First-principles data

- Ba2TeS (space group Pmmn, #59): r2SCAN+rVV10 average Bader volume of Ba 28.9 Å^3, average Bader volume of Te 53.0 Å^3, average Bader volume of S 40.3 Å^3
- Ti3Ta2Nb2 (space group C2/m, #12): DFT-r2SCAN ρλ figure of merit along the worst transport axis 8.90 ×10⁻¹⁶ Ω m²
- Pd8Ga2Te (space group C2/m, #12): DFT-r2SCAN ρλ figure of merit along the worst transport axis 18.9 ×10⁻¹⁶ Ω m²
- Gd4N2Se2S (space group C2/m, #12): DFT-r2SCAN volume per atom 22.9 Å3/atom
- Cu2CdI2Br2 (space group P2): r2SCAN+rVV10 minimum Cu–Br interatomic distance 2.47 angstrom, minimum Cu–I interatomic distance 2.57 angstrom, minimum Cd–Br interatomic distance 2.64 angstrom
- BaPt5Sn3 (space group Cmcm, #63): DFT-r2SCAN Sn 5p electron count per atom (filled states) 2.8, tin 5p band centre (filled states only, Fermi level at zero) -3.81 eV
- NbV (space group Pm-3m, #221): DFT-r2SCAN volume per atom 16.1 Å3/atom
- Ba2Ag5Ga4 (space group Fmmm, #69): DFT-r2SCAN Ba 5p electron count per atom (filled states) 6.0, barium 5p band centre (filled states only, Fermi level at zero) -14.00 eV, Ag 4d electron count per atom (filled states) 9.8, silver 4d band centre (filled states only, Fermi level at zero) -5.20 eV, Ga 4s electron count per atom (filled states) 1.5, gallium 4s band centre (filled states only, Fermi level at zero) -6.24 eV
- C12H20N6O2 (space group P-1): r2SCAN+rVV10 Vzz at the O nucleus 12.1 ×10²¹ V/m², asymmetry parameter η of the O EFG tensor 0.81, magnitude of e²qQ/h at the O site 7.49 MHz, maximum oxygen nuclear quadrupole resonance (NQR) frequency 2.04 MHz
- Cs3La2NpSe6 (space group C2/m): r2SCAN+rVV10 shifted to the HSE06 gap principal refractive index at 589 nm (axis nearly normal to the ab plane) 2.27, n(589 nm) at 30° from the b axis 2.43, refractive index n at 30° from [100] (λ = 589 nm) 2.56
- Bi2TeS2 (space group R3m, #160): r2SCAN with spin–orbit coupling spin splitting of the valence band 93 meV, α (VB spin splitting) 1.6 eV Å, energy separation of the spin-split conduction bands 220 meV, linear spin-splitting coefficient of the conduction band 3.3 eV Å
- Rb5LiO2Te (space group P4/mmm, #123): r2SCAN+rVV10 enthalpy of formation -1.28 eV per atom